DFT results

Task: estimate the r2SCAN result for Sr<sub>2</sub>MgAg<sub>3</sub> (Fmmm).
Answer: imaginary part of the interband dielectric function at 3 eV 3.2 and imaginary part of the interband dielectric function at 5 eV 2.8

Q: What does r2SCAN give for Au3Zn (Cmce)?
A: The imaginary part of the interband dielectric function at 0.5 eV is 153, the imaginary part of the interband dielectric function at 0.75 eV is 126, the imaginary part of the interband dielectric function at 1 eV is 78, the imaginary part of the interband dielectric function at 1.25 eV is 35, the imaginary part of the interband dielectric function at 1.5 eV is 17 and the imaginary part of the interband dielectric function at 2 eV is 7.5.

Q: What does r2SCAN give for CsCl-type CaPd (Pm-3m)?
A: The imaginary part of the interband dielectric function at 3 eV is 5.4 and the imaginary part of the interband dielectric function at 5 eV is 3.3.

Task: estimate the r2SCAN result for Sc<sub>4</sub>Rh<sub>5</sub>Zn (P4/mmm).
Answer: imaginary part of the interband dielectric function at 3 eV 8.8 and imaginary part of the interband dielectric function at 5 eV 13

Task: estimate the r2SCAN result for CuTi<sub>4</sub>S<sub>8</sub> (R-3m).
Answer: imaginary part of the interband dielectric function at 3 eV 7.0 and imaginary part of the interband dielectric function at 5 eV 7.4

Q: What does r2SCAN give for Sc3MgNi8 (R3m)?
A: The imaginary part of the interband dielectric function at 0.5 eV is 108, the imaginary part of the interband dielectric function at 0.75 eV is 65, the imaginary part of the interband dielectric function at 1 eV is 36, the imaginary part of the interband dielectric function at 1.25 eV is 38, the imaginary part of the interband dielectric function at 1.5 eV is 40 and the imaginary part of the interband dielectric function at 2 eV is 17.

Task: estimate the r2SCAN result for La<sub>2</sub>MgRh<sub>4</sub>Sb<sub>3</sub> (P-4m2).
Answer: imaginary part of the interband dielectric function at 3 eV 10 and imaginary part of the interband dielectric function at 5 eV 6.5

Q: What does r2SCAN give for Y<sub>2</sub>Ir<sub>3</sub>CuSi<sub>4</sub> (P-4m2)?
A: The imaginary part of the interband dielectric function at 0.5 eV is 67, the imaginary part of the interband dielectric function at 0.75 eV is 65, the imaginary part of the interband dielectric function at 1 eV is 43, the imaginary part of the interband dielectric function at 1.25 eV is 30, the imaginary part of the interband dielectric function at 1.5 eV is 24 and the imaginary part of the interband dielectric function at 2 eV is 10.